First-principles data

According to the study of a defect in HSE06 (with r²SCAN's lattice and size correction), a substitutional Ge impurity at the Bi site (Ge<sub>Bi</sub>) in Bi<sub>10</sub>Mo<sub>3</sub>O<sub>24</sub> in C2 has a donor ionisation energy E<sub>C</sub> − E<sub>D</sub> calculated with HSE06 of 1.57 eV, a defect acceptor ionization energy E<sub>A</sub> − E<sub>V</sub> calculated with HSE06 of 2.42 eV and a deepest defect level from the nearest band edge (HSE06) of 1.57 eV.